First-principles data

| compound | symmetry | system | theory | remark | result | expt. |
|---|---|---|---|---|---|---|
| hexagonal Na3As | P6_3cm | - | DD-r2SCANH with spin-orbit coupling | - | offset of the lowest direct gap above the band gap computed with DD-r²SCANH 0.00 eV | - |
| triclinic Sr7CuTa4V4O24 | P1 | - | r2SCAN+U | - | computed band gap 0.39 eV | - |
| Ho2Sn2O7 pyrochlore | - | - | r2SCAN+rVV10 | - | conduction-band effective mass 0.36 m_e | - |
| hexagonal Ti3CrC4 | P6_3/mmc | - | r2SCAN | - | ΔE_f -0.72 eV per atom | - |
| Tl5Te3 | I4/mcm | (110) surface | r2SCAN+rVV10 | - | workfunction 4.56 eV | - |
| trigonal TlY2Sc6Se3S9 | P-3m1 | - | r2SCAN | - | incompressibility 29 GPa | - |
| LaPdSn | Pnma | - | r2SCAN | - | volume per atom 24.6 Å³/atom | - |
| orthorhombic Li2ZnSnS4 | Pmn2_1 | - | r2SCAN+rVV10 | - | calculated density 3.23 g/cm^3; formation energy with respect to competing phases -1 meV per atom; atomization energy per atom 3.63 eV per atom | Li2ZnSnS4 (phase not stated): density = 3.173 g/cm³ (calculated from X-ray cell) |
| cubic ScNiPt6 | Fm-3m | - | r2SCAN | the magnetic order is undecided | largest atomic magnetic moment 1.14 μ_B; μ_0M_s 0.19 T; abs((N_↑ − N_↓)/(N_↑ + N_↓)) at E_F 9 %; E(lowest non-FM order) − E(FM) 0.0 meV per magnetic atom | - |
| pyrite-type CdS2 | Pa-3 | - | r2SCAN | - | net magnetization 0.00 μB per atom | - |
| tetragonal Cs2KNbF6 | I4/mmm | - | r2SCAN | the magnetic order is undecided | net magnetization 0.20 μB per atom | - |
| MgCdAs4 | F222 | - | r2SCAN | - | calculated density 4.86 g/cm^3; formation energy with respect to competing phases 25 meV per atom; atomization energy per atom 2.66 eV per atom | - |
| monoclinic Ca3(AsO4)2 | C2/c | - | r2SCAN | - | E_ST (hole) 1.06 eV; self-trapped hole level depth 2.77 eV; O-centered hole polaron level depth 2.77 eV | - |
| hexagonal FePtGa | P6_3/mmc | - | r2SCAN | - | calculated density 12.44 g/cm^3; formation energy with respect to competing phases 87 meV per atom; atomization energy per atom 4.78 eV per atom; density of states at the Fermi energy 0.54 per eV per atom | - |
| trigonal GeCl2 | P-3m1 | - | r2SCAN+rVV10 | - | volume per atom 25.4 Å³/atom | - |
| tetragonal Y2MgNi2 | P4/mbm | - | PBEsol | - | computed band gap 0.00 eV | - |
| rhombohedral Zn7In2Te9 | R3m | - | r2SCAN | - | incompressibility 46 GPa | - |
| hexagonal LiPb3SiSe4I3 | P6_3 | - | HSE06 | - | volume per atom 31.8 Å³/atom | - |
| orthorhombic La2PbBi | Pmmn | (001)-oriented surface | RPBE | - | RPBE E_ads(N2, molecular) -0.47 eV | - |
| cubic Zr4C3N | Pm-3m | - | r2SCAN | - | net magnetization 0.00 μB per atom | - |
| CaYNiGa2Si | I-4m2 | - | r2SCAN | - | G 48 GPa; modulus of elasticity in tension 119 GPa | - |
| monoclinic MgZn2O3 | P2_1/c | - | r2SCAN | - | calculated density 4.55 g/cm^3; formation energy with respect to competing phases 64 meV per atom; atomization energy per atom 4.20 eV per atom | - |
| trigonal Li2Sr2Mg2SiTe3 | P-3m1 | - | r2SCAN | - | calculated density 3.82 g/cm^3; formation energy with respect to competing phases 26 meV per atom; atomization energy per atom 3.37 eV per atom | - |
| cubic Re25Ga4 | I-43m | - | r2SCAN | - | G 74 GPa; modulus of elasticity in tension 207 GPa | - |
| rhombohedral Fe4CoGa2 | R-3m | (0001)-oriented surface | r2SCAN | - | surface formation energy 1.65 J/m² | - |
| orthorhombic NaInSnO4 | Pmc2_1 | - | r2SCAN | - | ΔE_f -1.89 eV per atom | - |
| NaSr4SnSe2S2 | Pmmn | - | r2SCAN | - | G 23 GPa; modulus of elasticity in tension 58 GPa | - |
| monoclinic Sc3TeS | P2_1/m | (10-1)-oriented surface | r2SCAN | - | workfunction 3.27 eV | - |
| Nd2Ti3O9 | P-3c1 | - | r2SCAN | 4f moments left out | net magnetization 0.00 μB per atom | - |
| Li2CuAl4Si2 | I4/mmm | - | r2SCAN | - | net magnetization 0.00 μB per atom | - |
| cubic C53O | F-43m | - | HSE06 | - | computed band gap 1.48 eV | - |
| tetragonal Ca2MgPd13Si2 | P4/mmm | (113)-oriented surface | r2SCAN | - | workfunction 4.20 eV | - |